Computed values

Compound, Space group, Case, Method, Remark, Result
ZnO, -, "substitutional C on the O site, spin magnetic moments of 1 and 0 μB in charge states +3 and +2, respectively, metastable in charge state +3", r2SCAN + one-dimensional multiphonon theory with HSE06 coupling, "one charge is never the lowest (negative U); the repulsion is overstated; such values missed their lab check badly, and real capture can be far faster", direct multiphonon capture cross-section at 300 K (hole capture at charge +2) 1.6e-23 cm²
AlAs, -, "As monovacancy, net spin moment: 1 μB for charge 0, 0 μB for charge -1", HSE06 + one-dimensional multiphonon theory, "one charge is never the lowest (negative U); from an extrapolated curve; other routes probably dominate; such values missed their lab check badly, and real capture can be far faster", direct multiphonon capture cross-section at 300 K (hole capture at charge -1) 1.5e-20 cm²; direct multiphonon capture cross-section at 150 K (hole capture at charge -1) 5.6e-22 cm²; direct multiphonon capture cross-section at 450 K (hole capture at charge -1) 2e-19 cm²; direct multiphonon capture coefficient at 300 K (hole capture at charge -1) 1.8e-13 cm³/s; activation energy of the capture cross-section near 300 K (hole capture at charge -1) 0.16 eV
monoclinic HfO2, P21/c, "interstitial H next to interstitial O, net spin 1 μB at charge -2 and 0 μB at charge -3, in a metastable form at charge -3", HISS + one-dimensional multiphonon theory with HSE06 coupling, "one charge is never the lowest (negative U); the pair isn't bound at some charges; one vibration describes it poorly; the host also self-traps holes; other routes probably dominate; such values missed their lab check badly, and real capture can be far faster", direct multiphonon capture cross-section at 300 K (hole capture at charge -3) 2.4e-19 cm²
ZnGaInO4, "P2/m, #10", "vacancy-Hf pair (V_Ga–Hf_In), cation-ordered structure, In site coordinated by 6 O, average distance 2.19 Å, total magnetic moment 1 μB for q = -1 and 0 μB for q = -2", HSE06 + one-dimensional multiphonon theory, "the carrier changes its orbital on the way; from an extrapolated curve; near or past the s-wave limit, so it only shows fast capture; such values missed their lab check badly, and real capture can be far faster", direct multiphonon capture cross-section at 300 K (hole capture at charge -2) 4.8e-14 cm²; direct multiphonon capture cross-section at 150 K (hole capture at charge -2) 6.9e-14 cm²; direct multiphonon capture cross-section at 450 K (hole capture at charge -2) 4e-14 cm²; direct multiphonon capture coefficient at 300 K (hole capture at charge -2) 3.9e-07 cm³/s; activation energy of the capture cross-section near 300 K (hole capture at charge -2) -0.01 eV
AlN, -, "native Al interstitial, spin magnetic moments of 0 and 1 μB in charge states +3 and +2, respectively, metastable in charge state +2", HSE06 + one-dimensional multiphonon theory, "one charge is never the lowest (negative U); one vibration describes it poorly; from an extrapolated curve; near or past the s-wave limit, so it only shows fast capture; such values missed their lab check badly, and real capture can be far faster", direct multiphonon capture cross-section at 300 K (electron capture at charge +3) 6.6e-13 cm²; direct multiphonon capture cross-section at 150 K (electron capture at charge +3) 1.1e-12 cm²; direct multiphonon capture cross-section at 450 K (electron capture at charge +3) 5.1e-13 cm²; direct multiphonon capture coefficient at 300 K (electron capture at charge +3) 1.4e-05 cm³/s; activation energy of the capture cross-section near 300 K (electron capture at charge +3) -0.02 eV
zinc-blende GaAs, F-43m, "O on As's site next to interstitial H, net spin 1 μB at charge +1 and 0 μB at charge 0, in a metastable form at charge 0", r2SCAN + one-dimensional multiphonon theory with HSE06 coupling, "one charge is never the lowest (negative U); it has rearranged away from the named sites; one vibration describes it poorly; from an extrapolated curve; such values missed their lab check badly, and real capture can be far faster", direct multiphonon capture cross-section at 300 K (hole capture at charge 0) 5e-17 cm²
c-In2O3, -, "substitutional As on the O site, net spin moment: 1 μB for charge +4, 0 μB for charge +3", DD-r2SCAN + one-dimensional multiphonon theory with HSE06 coupling, "it has rearranged away from the named sites; one charge is never the lowest (negative U); from an extrapolated curve; such values missed their lab check badly, and real capture can be far faster", direct multiphonon capture cross-section at 300 K (electron capture at charge +4) 7.2e-15 cm²
HfSiO4, I41/amd, "N on O's site, net spin 0 μB at charge +1 and 1 μB at charge 0", HISS + one-dimensional multiphonon theory with HSE06 coupling, "one charge is never the lowest (negative U); the same atoms are lower as another defect; the spin is unsure; a lower electronic state was found; the carrier changes its orbital on the way; one vibration describes it poorly; other routes probably dominate; such values missed their lab check badly, and real capture can be far faster", direct multiphonon capture cross-section at 300 K (hole capture at charge 0) 7.2e-19 cm²
quartz-type GeO2, -, "substitutional P on the Ge site, net spin moment: 1 μB for charge 0, 0 μB for charge -1", HISS + one-dimensional multiphonon theory with HSE06 coupling, "one charge is never the lowest (negative U); near or past the s-wave limit, so it only shows fast capture; such values missed their lab check badly, and real capture can be far faster", direct multiphonon capture cross-section at 300 K (electron capture at charge 0) 5.9e-14 cm²
α-quartz SiO2, "P3221, #154", "F-C pair (F_O–C_O), net spin moment: 0 μB for charge +1, 1 μB for charge 0", r2SCAN + one-dimensional multiphonon theory with HSE06 coupling, "depends on where the coupling is taken; such values missed their lab check badly, and real capture can be far faster", direct multiphonon capture cross-section at 300 K (hole capture at charge 0) 2.5e-15 cm²
hexagonal La2O3, -, "substitutional Sb on the La site, net spin moment: 1 μB for charge +1, 0 μB for charge 0", DD-r2SCAN + one-dimensional multiphonon theory with HSE06 coupling, "one charge is never the lowest (negative U); the host also self-traps holes; from an extrapolated curve; depends on where the coupling is taken; such values missed their lab check badly, and real capture can be far faster", direct multiphonon capture cross-section at 300 K (hole capture at charge 0) 2.5e-18 cm²
beta-Ga2O3, "C2/m, #12", "vacancy-S pair (V_O–S_O), O sites: CN = 3 to Ga, d_avg = 1.91 Å, and CN = 4 to Ga, d_avg = 2.01 Å, M = 0 μB (q = +2), 1 μB (q = +1), metastable at q = +1", HSE06 + one-dimensional multiphonon theory, "one charge is never the lowest (negative U); from an extrapolated curve; near or past the s-wave limit, so it only shows fast capture; such values missed their lab check badly, and real capture can be far faster", direct multiphonon capture cross-section at 300 K (electron capture at charge +2) 5.4e-14 cm²; direct multiphonon capture cross-section at 450 K (electron capture at charge +2) 1.2e-13 cm²; direct multiphonon capture coefficient at 300 K (electron capture at charge +2) 1.2e-06 cm³/s; activation energy of the capture cross-section near 300 K (electron capture at charge +2) 0.06 eV